formula; space group; method; longest distance from Ta to its first shell of neighbours [Å]
ordered Ta0.4Nb0.6C; Immm; r2SCAN meta-GGA; 2.240